DFT results

[PBEsol] Cd2S2Te3Zn3 (Cm, monoclinic), point defect Ga_{Cd} (next to 4 Te), 1 in 6: ΔE_sub = 0.5 eV
[MACE-MPA-0 (machine-learned potential)] VSiC2 (P3m1), Ga substituting for Si (site 2 of 3), 1 in 12: ΔE_sub = 0.9 eV
[LDA] InSnZr2 (P4/mmm, tetragonal), point defect Cd_{In}, 1 in 8 (remark: doubtful: it includes the strain energy of another functional's geometry): ΔE_sub = 0.2 eV
[r²SCAN-L] Al4ScTa2 (I4/mmm, tetragonal), point defect Cd_{Sc}, 1 in 4 (remark: doubtful: it includes the strain energy of another functional's geometry): ΔE_sub = 2.6 eV
[PBEsol] In3Se4 (P-43m, cubic), point defect P_{Se}, 1 in 16: ΔE_sub = 0.2 eV
[r²SCAN] CdCN2 (R-3m), Sc substituting for Cd, 1 in 13 (remark: doubtful): ΔE_sub = -3.2 eV
[BEEF-vdW] B6TaTi2 (P6/mmm, hexagonal), point defect Ga_{B}, 1 in 18 (remark: doubtful: it includes the strain energy of another functional's geometry): ΔE_sub = 4.1 eV
[HSE06] skutterudite BaGe12Pt4, point defect Cu_{Pt}, 1 in 8: ΔE_sub = 1.9 eV
[HSE06] KLiS (P6_3/mmc, hexagonal), point defect Bi_{S}, 1 in 8 (remark: doubtful: it includes the strain energy of another functional's geometry): ΔE_sub = 3.8 eV
[BEEF-vdW] GaTi2 (I4/mmm, tetragonal), point defect Zr_{Ti}, 1 in 18 (remark: doubtful: it includes the strain energy of another functional's geometry): ΔE_sub = 0.3 eV
[SevenNet-l3i5 (machine-learned potential)] Heusler MgNi2Sb, point defect Pd_{Ni}, 1 in 16: ΔE_sub = -0.4 eV
[WC] L12 Rh3V, point defect Mo_{Rh}, 1 in 24 (remark: doubtful: it includes the strain energy of another functional's geometry): ΔE_sub = 0.6 eV
[HSE06+D3(BJ)] S2Te4Zr3 (P3m1, trigonal), point defect Hf_{Zr} (site 2 of 3), 1 in 12: ΔE_sub = 0.2 eV
[PET-MAD-S 1.6 (machine-learned potential)] A15 Nb3Bi, Al substituting for Bi, 1 in 8: ΔE_sub = -0.9 eV
[HSE06] W (Im-3m), Sb substituting for W, 1 in 32 (remark: doubtful: it includes the strain energy of another functional's geometry): ΔE_sub = 1.9 eV
[LAK] Al7NiRu6 (R-3, rhombohedral), point defect Hg_{Al} (next to 2 Ni and 6 Ru), 1 in 14 (remark: doubtful: it includes the strain energy of another functional's geometry): ΔE_sub = 4.4 eV
[HSE06] MgAg4Al2 (R-3m), Sn substituting for Mg, 1 in 4: ΔE_sub = 1.4 eV
[r²SCAN] Gd3YO6 (R-3), Pb substituting for Y (site 2 of 2), 1 in 4: ΔE_sub = 7.8 eV
[HSE06] alpha-O8V2Zn3, point defect Fe_{V}, 1 in 4 (remark: doubtful): ΔE_sub = 6.7 eV
[LDA] Ag4CdGe2S7 (Cc, monoclinic), point defect Br_{S} (site 6 of 7), 1 in 14 (remark: doubtful: it includes the strain energy of another functional's geometry): ΔE_sub = 0.4 eV
[r²SCAN+D3(BJ)-ATM] HfSeTa (P4/nmm, tetragonal), point defect Mo_{Ta}, 1 in 8: ΔE_sub = 0.0 eV
[MACE-MPA-0 (machine-learned potential)] MoNiAl10 (R-3), Fe substituting for Ni, 1 in 4: ΔE_sub = -0.1 eV
[PBEsol] Ni7P4Sc3 (C2/m, monoclinic), point defect Pt_{Ni} (site 2 of 4), 1 in 14: ΔE_sub = 0.2 eV
[r²SCAN] L12 Co3Ta (Pm-3m, cubic), point defect Sb_{Co}, 1 in 24 (remark: doubtful): ΔE_sub = 0.9 eV
[HSE06] CaAuGa6 (P4/mmm), Cd substituting for Au, 1 in 4: ΔE_sub = 1.4 eV
[r²SCAN] LiNaPo (P4/nmm, tetragonal), point defect Sb_{Po}, 1 in 8: ΔE_sub = 1.8 eV
[vdW-DF-C09] CaGe2O5 (P-1), Mg substituting for Ca, 1 in 4 (remark: doubtful: it includes the strain energy of another functional's geometry): ΔE_sub = 1.8 eV
[PBEsol] Ni2VPO7 (Cm), Cr substituting for Ni, 1 in 6: ΔE_sub = -2.5 eV
[r²SCAN+D4] Ba3O5Si (I4/mcm, tetragonal), point defect Au_{Si}, 1 in 4: ΔE_sub = 11.7 eV
[SOGGA11] Mn5Si3-type Si3Zr5, point defect In_{Zr} (15-fold site), 1 in 20 (remark: doubtful: it includes the strain energy of another functional's geometry): ΔE_sub = 1.7 eV
[r²SCAN+D3(BJ)-ATM] AgBr6Fr2La (Fm-3m, cubic), point defect S_{Br}, 1 in 18: ΔE_sub = 2.6 eV
[PBEsol] BiTi3 (Pm-3n, cubic), point defect Si_{Bi}, 1 in 8: ΔE_sub = -1.4 eV